DFT results

According to mTASK, SrHfTeO6 [P312] (remark: doubtful) has a hole effective mass (harmonic mean over directions) of 5.437 m₀. According to DFT-r2SCAN, TiCo7 [P-6m2] (+1.5% biaxial strain in the (0001) plane) (remark: doubtful) has a density of electronic states g(E) within roughly 0.2 eV on either side of the Fermi level of 0.904 states/eV per atom, a spin polarisation of the electronic states near the Fermi level of -71.72 %, a maximum local spin moment of 1.860 Bohr magnetons, a strain energy Es of 5.333 meV per atom and a ⟨σ∥⟩ (tension positive) of 5.391 GPa. According to DFT-HSE06, the Nb-Ru compound Nb2Ru [#164] has a formation energy per atom of -0.4 eV per atom. According to evGW0@r2SCAN, Al2TeSe [P-3m1] has a computed smallest valence-to-conduction band gap at the same k-point of 2.727 eV. According to DFT-HSE06, AuSnSb [F-43m] (remark: doubtful: it includes the strain energy of another functional's geometry) has a relative energy vs. the P-43m polymorph of -20.91 meV per atom. According to PBEsol+DMFT, manganese boride (Mn3B4) [#71] (biaxially strained by +1% in the (010) plane) has a largest long-lived d-shell local moment in the paramagnetic state of 1.252 Bohr magnetons, a largest instantaneous d-shell magnetic moment of 2.216 Bohr magnetons and a QP mass enhancement of 3.174. At the Stillinger-Weber (force field) level, Cd2Hg2STe3 [#156] (biaxially strained by -1% in the (0001) plane) shows a strain energy Es of 1.701 meV per atom and a ⟨σ∥⟩ (tension positive) of -0.873 GPa. At the TASK level, Ba3SSe2 [#71] (+3% [001]/[100] shear strain) shows a computed smallest valence-to-conduction band gap at the same k-point of 3.609 eV. At the DFT-PBEsol level, SbP [#12] (at 0.5 GPa) shows an atomic volume of 26 Å^3/atom. According to DFT-HSE06, calcium vanadium manganese phosphide (CaVMnP2) [#119] (remark: doubtful) has a computed bandgap of 0.0 eV. At the DFT-PBEsol level, Mg4VO5 [I4/m] (spins up-up-down) shows a total magnetic moment per atom of 0.1 μB/atom. At the DFT (LDA) level, the Cr-Co compound Cr5Co [#65] shows a density of electronic states g(E) within roughly 0.2 eV on either side of the Fermi level of 0.963 states/eV per atom, a spin polarisation of the electronic states near the Fermi level of 17.45 % and a maximum local spin moment of 1.059 Bohr magnetons. According to HISS, mercury chromium oxide (HgCr2O4) [#141] (-3% biaxial (100) strain at constant perpendicular cell length) has a total magnetic moment per atom of 0.0 μB/atom. According to DFT-HSE06, KYSiSe2S2 [#4] has a computed bandgap of 3.5 eV. According to DFT-PBEsol, Ti2SC MAX phase has a computed bandgap of 0.0 eV. In the lab, it shows a band gap of 0 eV (MAX phase, a metal, no gap). At the r2SCAN+rVV10 level, Rh [R-3m] shows a density of electronic states g(E) within roughly 0.2 eV on either side of the Fermi level of 1.486 states/eV per atom and an average vF of 4.108 10⁵ m/s. According to DFT-HSE06, Ge6SSe3Te2 [#156] (biaxially strained by +3% in the (0001) plane) has a computed smallest valence-to-conduction band gap at the same k-point of 0.875 eV, a hole effective mass (harmonic mean over directions) of 0.166 m₀, a strain energy Es of 12.56 meV per atom and a ⟨σ∥⟩ (tension positive) of 2.824 GPa. According to r2SCAN+D3(BJ), C12H8Br2CuN4 [#2] has a length of lattice vector a of 7.018 Å, a b-axis length of 7.076 Å, a lattice constant c of 7.931 Å, a mass density of 2.261 g/cm³ and a nearest-neighbor distance averaged over all atoms of 1.269 Å. According to rev-vdW-DF2, Hf2SnS5Te [#156] has a density of electronic states g(E) within roughly 0.2 eV on either side of the Fermi level of 0.153 states/eV per atom. At the DFT-HSE06 level, Cr2OSBr2 [#59] (at 1.5 GPa) shows a maximum local spin moment of 3.053 Bohr magnetons. According to rev-vdW-DF2, lutetium bromide (LuBr3) [#176] has an atomic volume of 32 Å^3/atom. At the DFT-PBEsol level, FeMnO3 [P21/m] shows an atomic volume of 10 Å^3/atom. According to DFT-PBEsol, the Co-Pd-Ni compound Co3PdNi4 [#12] has a shortest Co–X distance (X in the first shell) of 2.409 Å and a distance from Co to its farthest first-shell neighbor of 2.627 Å. According to DFT-r2SCAN, strontium lutetium hafnium oxide (SrLu2HfO6) [#148] has an atomic volume of 15 Å^3/atom. At the DFT (LDA) level, B1 NpTe shows a total magnetic moment per atom of 2.2 μB/atom. According to DFT-r2SCAN, barium tantalum titanium oxide (Ba2TaTiO6) [#123] has a density of electronic states g(E) within roughly 0.2 eV on either side of the Fermi level of 0.234 states/eV per atom, a shear modulus (VRH average) of 112.0 GPa, an E_VRH of 278.5 GPa, a C11 of 350.0 GPa, a C12 of 107.1 GPa and a C13 of 101.6 GPa. At the DFT-PBEsol level, cadmium tin telluride (Cd3SnTe4) [#221] (+1.5% [110]/[001] shear strain) shows a density of electronic states g(E) within roughly 0.2 eV on either side of the Fermi level of 0.209 states/eV per atom, a strain energy Es of 0.361 meV per atom and a shearing stress (τ) of 0.294 GPa. According to PET-OMat-S (machine-learned potential), Mn4Co3Pt [P4/mmm] has a shear modulus (VRH average) of 79.14 GPa, an E_VRH of 210.3 GPa, a C11 of 264.9 GPa, a C12 of 149.4 GPa, a C13 of 182.9 GPa and a C33 of 295.1 GPa. According to PET-OMat-S (machine-learned potential), La3Si4Sn2 [C2/m] has an incompressibility of 61 GPa. At the WC level, the Sr-Ca-Mg compound SrCa4Mg [#123] shows an atomic volume of 37 Å^3/atom. At the mBEEF level, the Mo-Ni-Cu-Al compound Mo2NiCuAl6 [#38] (remark: doubtful: it includes the strain energy of another functional's geometry) shows a formation energy per atom of -0.2 eV per atom. According to r2SCAN+D3(BJ), gallium aluminum selenide (GaAlSe2) [#187] (biaxially strained by -1% in the (0001) plane) has an atomic volume of 24 Å^3/atom.